Simulation summary

[GGA-PBEsol] HfCoSi (P4/nmm): c33 = 352.9 GPa, c44 = 110.1 GPa, Poisson's ratio ν_H in the Hill approximation = 0.255, longitudinal sound speed in the polycrystalline material = 5.693 km s⁻¹, transverse elastic wave velocity in the polycrystal = 3.266 km s⁻¹, θ_D from the mean sound velocity = 445.2 K
[r²SCAN] Ni5O8 (R-3m): cell length a = 5.652 Å, c-axis length = 14.38 Å
[r2SCAN+D3(BJ)] AgNCS (P21/m): CBM effective mass = 0.60 m0
[r²SCAN] Al7P6As (R3m), neutral P vacancy (site 5 of 6), 56-atom cell (remark: doubtful: the moment doesn't fit the electron count, so bands are partly filled on this k-mesh): total magnetic moment per cell = 0.778 μ_B, maximum local spin moment = 0.074 μ_B
[r²SCAN] CsCuAs (P-1): average volume per atom = 31 Å³ per atom
[HISS] YPd5Ga (P4/mmm), Cd(Ga), 1 in 4: DOS within ~0.4 eV of E_F = 0.242 states/eV per atom
[AM05] anti-CdI2-type Ti2O (P-3m1), Ag substituting for Ti, 1 in 18 (remark: doubtful: it includes the strain energy of another functional's geometry): energy of substitution = 2.6 eV
[r2SCAN+rVV10] SnGe3Pb5C (R3m): average volume per atom = 27 Å³ per atom
[r²SCAN] ordered W0.25Mo0.75 (Pm-3n): DOS within ~0.4 eV of E_F = 0.551 states/eV per atom
[HSE] (001)-oriented InCdBr3 surface (Pnma), 15.1 Å film: electron affinity (EA) = 3.4 eV
[HSE] (111)-oriented vacancy-ordered double perovskite K2TiCl6 surface, 5.6 Å film: ionization potential = 7.8 eV
[LDA] (11-20)-oriented Ca2SnTe3 surface (P-3m1), 11.1 Å film: electron affinity (EA) = 3.6 eV
[r2SCAN+rVV10] Na2NiO2 (Cmc21), Co substituting for Ni, 1 in 6: total magnetic moment per cell = 3 μ_B, maximum local spin moment = 2.511 μ_B
[HSE06+D3(BJ)] Bi2Ge3O9 (P6_3/m), In(Bi), 1 in 4: calculated largest energy gap near the Fermi level = 3.655 eV, calculated E_LUMO − E_HOMO = 3.655 eV
[HSE] ordered CuZn0.5Cd0.5GaS3 (P1): incompressibility = 72 GPa
[r²SCAN] HfZr3NbN5 (I4mm), neutral V(Hf), 50-atom cell, from the pure elements (remark: doubtful: the cells may differ in a second way, such as a distortion that only some of them made, so their differences needn't come from the stated change): E_form = 1.9 eV
[PET-MAD-S 1.6 (machine-learned potential)] In2GaF6 (C2/m): average volume per atom = 14 Å³ per atom
[GGA-PBEsol] LaAg2Al3 (P6/mmm), Y(La), 1 in 9: DOS within ~0.4 eV of E_F = 0.300 states/eV per atom
[HSE] TaWMo2Ge4Si4 (Imm2): calculated band gap = 0.0 eV
[GGA-PBEsol] Mg2Ta2O7 (P-1): static dielectric constant ε_0 = 17
[GGA-PBEsol] SrO4Cl2, neutral Sr vacancy in a sheet, 28-atom cell: vacuum work function = 4.6 eV
[LDA] (110)-oriented MnCoPtGa surface (F-43m), 4.2 Å film: DOS within ~0.2 eV of E_F = 0.754 states/eV per atom, degree of spin polarisation around E_F = -16.98 %, maximum local spin moment = 3.835 μ_B
[r2SCAN+D3(BJ)] In3Ga3P2As4 (P1), Si(As) (site 3 of 4), 1 in 8: energy of substitution = 1.6 eV
[LDA] InGa5Se2S4 (Cm), 2D sheet, 2 layers (remark: doubtful): electron affinity (EA) = 4.7 eV